Calculated properties

r2SCAN+rVV10 predicts that an isolated slab with 8 metal-atom layers built from bulk ferroelectric Pca21 HfO2 in the (011) orientation (polar axis c, in-plane lattice relaxed, with areas as cut, with 1 × (OH⁻ added on the positive face and H⁺ added on the negative face) per 37 Å² cell) (remark: not checked against measurements) has an effective coordination number in cation layer 1 (counted from the polarization's positive face) of 5.6, an effective coordination number in cation layer 2 (counted from the polarization's positive face) of 6.5, an effective coordination number in cation layer 3 (counted from the polarization's positive face) of 6.8, an effective coordination number in cation layer 4 (counted from the polarization's positive face) of 6.7, an effective coordination number in cation layer 5 (counted from the polarization's positive face) of 6.7 and an effective coordination number in cation layer 6 (counted from the polarization's positive face) of 6.7. PBEsol on HSE06 geometries predicts that a hydrogen–vacancy defect pair (H_i–V_Zn) in wurtzite ZnO in P6_3mc (charge 0, spin 1/2, about C1 symmetry, nucleus: Zn with 4 O at 1.93 to 2.01 Å, 2.01 Å from the atom with the most spin) has a quadrupole coupling eQVzz/h of ⁶⁷Zn of 8.92 MHz and a net spin on the atom (in its Voronoi cell) of 0.017 electrons. r²SCAN predicts that an O atom (neighbours Ga at 1.82 Å (which has 4 O), Ga at 1.84 Å (4 O), In at 2.23 Å (6 O); 2.35 Å from the defect) at interstitial H (charge -1; as H on metal; nearest metals Ga at 1.6 Å, Zn at 2.0 Å, Ga at 2.7 Å, Ga at 2.8 Å and Zn at 3.0 Å) in amorphous InGaZnO4 (cooled at 3 K/ps) (remark: such values missed their lab check; a learned potential made the glass; usually not the lowest form at this charge) has a quadrupole coupling C_Q of ¹⁷O of 4.37 MHz and a field-gradient asymmetry η of 0.61. r²SCAN predicts that an In atom (neighbours O at 2.04, 2.13, 2.25 and 2.40 Å; H at 1.78 Å; nearest metal Ga at 3.05 Å; 1.78 Å from the defect) at interstitial H (charge -1; as H on metal; nearest metals In at 1.8 Å, In at 2.6 Å, In at 3.2 Å, In at 3.4 Å and Ga at 3.4 Å) in amorphous In-Ga-Zn oxide (In:Ga:Zn = 1:2:1) (remark: not checked against measurements; a learned potential made the glass; usually not the lowest form at this charge; without the cell's charged background, about 0.2 eV higher per unit of positive charge; with the core hole its sign may differ) has an initial-state In 1s binding-energy shift (relative to its element's mean in the defect-free film) of 0.35 eV and an initial-state In 1s binding-energy shift (relative to the same atom without the defect) of 0.00 eV. ωB97M-V/C-PCM//B3LYP-D4 gives the aqueous cleavage of the Si-Si bond of SiH(OH)-Si on an edge of a ten-atom cage cut from silicon and capped with H, as on a (100) face (a cluster model of silicon) by OH⁻ (3 further explicit waters, etchant at 1 mol/L, associative path) (remark: this method missed its lab check; the change with temperature is unreliable) a log10 of the Eyring rate per bond in s⁻¹ (80 °C, 1 mol/L of etchant) of 4.2. HSE06-D3(BJ)//r2SCAN+rVV10 predicts that the etch reaction MgCl2(s) + iPrOH(g) → MgCl(OiPr)(g) + HCl(g) of MgCl2(s) in R-3m (remark: only r2SCAN+rVV10 has a lab check's verdict) has an overall reaction energy per atom removed of 3.65 eV. transition-state theory on r2SCAN+rVV10 predicts that tetrakis(ethylmethylamido)hafnium adsorbed on a full inhibitor layer of (dimethylamino)trimethylsilane (bound by SiMe3(NMe2) → SiC5H14N* + ½ H2; 2.0 per nm²), less one molecule per cell, on pristine W(110) (1.48 nm² surface unit cell, gas-phase pressure of 10 Pa) (remark: not checked against measurements; with estimated vibrations) has a log10 of the equilibrium fractional coverage by the intact molecule, ignoring reactions (250 °C) of 0.0. RPBE on r2SCAN+rVV10 geometries gives one Rh atom on defect-free freestanding single-layer 1T-SnS2 (remark: the same calculation in r2SCAN+rVV10 missed its lab check) a binding energy (at its deepest site, against the free atom, positive if bound) of 4.05 eV and an energy relative to the free atom (at the transition state for passing through) of -2.01 eV. a collision-limit estimate on CCSD(T)//PBE0-D3(BJ) gives the gas-phase reaction Rh(EtCp)(CO)2 → Rh(CO)2 + EtCp (remark: not checked against measurements) a log10 of an upper bound on the high-pressure rate constant in s⁻¹ (200 °C) of -22.8, a log10 of an upper bound on the high-pressure rate constant in s⁻¹ (300 °C) of -15.2 and a log10 of an upper bound on the high-pressure rate constant in s⁻¹ (400 °C) of -9.8. transition-state theory on optB88-vdW//r2SCAN+rVV10 predicts that the reaction MoCp2H2 → MoH(C5H5)2* + H* (MoCp2H2 = bis(cyclopentadienyl)dihydridomolybdenum) at a full inhibitor layer of butanethiol (bound by BuSH → C4H9S* + ½ H2; 5.9 per nm²), less one molecule per cell, on pristine Mo(110) (1.54 nm² surface unit cell, gas-phase pressure of 10 Pa) (remark: not checked against measurements; from a constrained structure, not a true saddle; the inhibitors move aside, over an unknown barrier; the top may be a constrained point on the way into the layer; with estimated vibrations) has a log10 of the rate constant of the reaction from the adsorbed state in s⁻¹ (250 °C) of -2.7. HSE gives ZrO2 in the tetragonal P42/nmc structure with Ga replacing 6.25% of the cations, charge-balanced by vacancies on 1.56% of the O sites (no applied stress, one SQS realization with cell contents Zr30Ga2O63) (remark: not checked against measurements) a calculated band gap (counting any defect levels) of 5.54 eV. ωB97M-V//ωB97X-D3(BJ) predicts that gaseous LuCl3 (name: lutetium trichloride) has a Lu 6s share of the extra electron's orbital in the relaxed anion of 48 %, a Lu 5d share of the extra electron's orbital in the relaxed anion of 21 %, a Cl 3p share of the extra electron's orbital in the relaxed anion of 4 %, a share of the extra electron's orbital in the relaxed anion that lies outside the free atoms' occupied shells of 25 % and a root-mean-square radius of the extra electron's orbital in the relaxed anion of 2.1 Å. DD-RSH-CAM gives Au on Ga's site in β-Ga2O3 in C2/m (on the 4i site with 6 O neighbours at a mean 2.00 Å) a zero phonon line (electron capture at charge +1) of 2.88 eV, a relaxation energy (electron capture at charge +1) of 1.29 eV, a mean phonon energy (electron capture at charge +1) of 65 meV, a lower bound on the Huang Rhys factor (electron capture at charge +1) of 19.8, a classical barrier to nonradiative capture (electron capture at charge +1) of 0.49 eV and an emission peak if radiative (electron capture at charge +1) of 1.59 eV. r²SCAN predicts that an O atom (bonded to 3 Ga; 3.58 Å from the defect) at interstitial H (charge -1; as H on metal; nearest metals Ga at 1.6 Å, Ga at 2.6 Å, Ga at 3.1 Å, Ga at 3.2 Å and Ga at 3.3 Å) in indium gallium oxide (amorphous, 1 In per 5 Ga) (remark: such values missed their lab check; a learned potential made the glass; usually not the lowest form at this charge) has a quadrupole coupling C_Q of ¹⁷O of 5.77 MHz and a field-gradient asymmetry η of 0.15. PBEsol on HSE06 geometries predicts that a fluorine interstitial defect (F_i) in zinc-blende SiGe in F-43m (an ordered alloy, charge 0, spin 1/2, about Cs symmetry, nucleus: Ge with 1 F at 2.20 Å and 3 Si at 2.36 Å, with the most spin) (remark: this charge is never the stable one) has a net spin on the atom (in its Voronoi cell) of 0.216 electrons. B3LYP-D4/C-PCM with no outer waters predicts that [In(C4H5NO4)(H2O)4]+ in aqueous media (capped trigonal prismatic, singlet, ligand bound by 1 amine N and 2 carboxyl O; ligand, in any protonation state: iminodiacetate) has a highest harmonic wavenumber of 3816 cm-1. HSE06 on r2SCAN geometries gives an In atom (bonded to 6 O at 2.12 to 2.44 Å) in a-InGaZnO (In:Ga:Zn = 5:1:3) (undefected host, quenched structure no. 3) (remark: such values missed their lab check, which had only other elements; a learned potential made the glass) a quadrupole coupling C_Q of ¹¹⁵In of 211 MHz. transition-state theory on rev-vdW-DF2//r2SCAN+rVV10 (no better than guessing on published processes) gives the initial uptake of bis(cyclopentadienyl)dimethylhafnium with no inhibitor on bare Cu(111) versus amorphous Ta2O5 with 4.7 OH per nm² (precursor at 10 Pa) (remark: this method missed its lab check on sticking probabilities; first steps on ideal surfaces, not a film's selectivity; one patch of a glass that a learned potential made; the limits are for a further step that takes 1 s or no time; the slab has a lower form; this approach missed its lab check on selectivity; uptake on Cu(111) may be too high; uptake on Ta2O5 may be too high) a lower limit of log10 of the uptake rate on Cu(111) over that on Ta2O5 (150 °C) of -12.9, a lower limit of log10 of the uptake rate on Cu(111) over that on Ta2O5 (250 °C) of -11.8, a lower limit of log10 of the uptake rate on Cu(111) over that on Ta2O5 (350 °C) of -10.5, a upper limit of log10 of the uptake rate on Cu(111) over that on Ta2O5 (150 °C) of -7.3, a upper limit of log10 of the uptake rate on Cu(111) over that on Ta2O5 (250 °C) of -7.0 and a upper limit of log10 of the uptake rate on Cu(111) over that on Ta2O5 (350 °C) of -6.5. HSE predicts that a tantalum substitutional on aluminum (TaAl) in GaAl7N8 in Cm (alloy with ordered site occupancy, 4b crystallographic site with 4 adjacent nitrogen atoms, 1.89 Å away on average) has an emission width at 300 K (hole capture at charge +1) of 0.64 eV. r²SCAN gives interstitial Ir in amorphous Si3N4 (q = 0, average of the lowest-energy sites of the cells) (remark: not checked against measurements; a learned potential made the glass; the guest binds to a flaw of the glass in some cells; the glass settled further in some cells) a solution energy (against bulk Ir) of 2.33 eV and a solution energy (against a free Ir atom) of -4.78 eV. r²SCAN gives dangling bond on a silicon atom with two Si and one O nearest neighbors, in the vicinity of the interface of the Si(001)/SiO2/HfO2 stack (0.5 Å into the Si from interface 4, the lower (001) face of Si against SiO2, total charge 0, reaction: Si-H + NH3 → Si-NH2 + H2) (remark: one path at one site in one model; the products have a lower arrangement; not checked against measurements) an energy of the final state relative to the neutral passivated site alone and NH3 in the gas of 0.11 eV. r²SCAN gives near-interface N vacancy in Al2O3/Al0.25Ga0.75N(0001) (in Al0.25Ga0.75N, 1.5 Å from interface 1 on its Ga face (0001) facing Al2O3, bonded to 1 Al and 3 Ga) (remark: one site in one model; one charge is only metastable; the defect moves or rebonds away from this site; the same calculation in HSE06 missed its lab check) a transition level above valence band of Al0.25Ga0.75N (+1/0) of 3.55 eV and a transition level above valence band of Al0.25Ga0.75N (+1/-1) of 3.16 eV. r²SCAN gives Nb4V2Si5 in Ibam (r2SCAN cell and atomic positions, with b > a > c) a ballistic conductance per area (across the (111) plane) of 0.420 ×10¹⁵ S/m². PBE0-D3(BJ) predicts that the gas-phase reaction BF3 + NH3 → BF2(NH2) + HF (remark: not checked against measurements) has a reaction enthalpy at 298 K of 18.1 kJ/mol and a reaction entropy at 298 K and 1 bar of -2 J/(mol K). PBEsol on r2SCAN geometries predicts that an O vacancy (3.9 Å into the orthorhombic Hf0.5Zr0.5O2 from the electrode's outer plane that the polarization points away from; nearest its centre are O at 2.0 Å, O at 2.1 Å and O at 2.1 Å) in a stack of orthorhombic Hf0.5Zr0.5O2 capacitor with W(001) electrodes and 6.0 excess oxygen atoms per nm² (remark: atoms' shifts narrowly missed their lab check; one small model of the interface; the stack has a lower, rebuilt form; includes a wider rearrangement of the stack) has an initial-state O 1s binding-energy shift caused by the defect (one atom 2.6 Å from the defect's centre) of 0.02 eV, an initial-state O 1s binding-energy shift caused by the defect (mean over 2 atoms 2.8 Å from the defect's centre, the lower in value of 2 sorts there) of 0.00 eV, an initial-state O 1s binding-energy shift caused by the defect (one atom 2.8 Å from the defect's centre, the higher in value of 2 sorts there) of 0.05 eV, an initial-state O 1s binding-energy shift caused by the defect (one atom 2.9 Å from the defect's centre, the lower in value of 2 sorts there) of 0.07 eV, an initial-state O 1s binding-energy shift caused by the defect (one atom 2.9 Å from the defect's centre, the higher in value of 2 sorts there) of 0.22 eV and an initial-state O 1s binding-energy shift caused by the defect (one atom 3.0 Å from the defect's centre) of -0.02 eV. r2SCAN with HSE06 band edges predicts that a molybdenum interstitial defect (Mo_i) in GeSi3 in P-4m2 (ordered phase of the alloy, optimal growth conditions for incorporation, Mo chemical potential -1.41 eV relative to its elemental reference) (remark: a lower state may be missing; not checked against measurements) has a formation energy with Fermi level at valence band top (charge 0) of 3.93 eV and a formation energy with Fermi level in mid gap of 3.93 eV. GGA-PBEsol gives boron-doped bulk AlN in the graphite-like hexagonal phase (sheets held planar, 8.33% total doping on a cation basis, alternating doped and undoped sheets) (σ = 0, Al44B4N48 supercell) (remark: not checked against measurements) an energy relative to the wurtzite phase of 235.0 meV per formula unit. r²SCAN gives a free-standing 1.26 nm diameter [100] nanowire of MoSi2 in I4/mmm (30 atoms per repeat, as Mo10Si20) a density of states at the Fermi level of 0.334 states/(eV atom). rev-vdW-DF2 gives the cyclic adsorbate cyclo[SiSiSi] on an Ir(111) slab (remark: an adsorbate's atoms are at most weakly bonded to each other) a shortest bond from adsorbate Si to surface Ir of 2.37 Å and a longest Si-Si bond length within the adsorbate of 2.90 Å. RPBE//rev-vdW-DF2 gives SiI3CH3* ⟶ SiI2CH3* + I* at the Si-terminated (011) facet of PtSi (lattice constants b < a < c) an energy of the transition state relative to the gas-phase reactant of 0.63 eV. B2GP-PLYP-D3(BJ)//ωB97X-D3(BJ) predicts that the gas-phase dissociative ionization e⁻ + ZnCl(OiPr) → ZnCl⁺ + OiPr + 2 e⁻ (remark: not checked against measurements) has a thermochemical threshold energy at 0 K of 12.57 eV. scalar-relativistic r2SCAN gives an isolated pair of neutral Tc and Pd atoms (lowest electronic state found, relative to the separate atoms) (remark: not checked against measurements; r2SCAN's free Tc atom has a configuration that isn't the lowest in CCSD(T)) an interaction energy (1.6 Å apart) of 9.630 eV, an interaction energy (1.8 Å apart) of 1.684 eV, an interaction energy (2 Å apart) of -1.606 eV and an interaction energy (2.2 Å apart) of -2.701 eV.